Simulation summary

formula & symmetry & functional & calculated VBM–CBM gap [eV] \\
\hline
Ti$_{2}$NbVO$_{8}$ (titanium niobium vanadium oxide) & #71 & DFT-PBE & 0.00 \\
3C-GeC & - & PBE0@PBE & 3.01 \\